an O vacancy near the interface of amorphous ZrO2 on amorphous Al2O3, 2.0 Å into the amorphous Al2O3 from interface 2, at a site bonded to 3 Al + 1 Zr by TASK (remark: one site in one model; a metastable level in HSE06; includes a wider rearrangement of the stack; not converged with the cell's size; a lower structure may be missing; the same calculation in HSE06 missed its lab check) => defect level (+2/+1) above EV of a-ZrO2 4.26 eV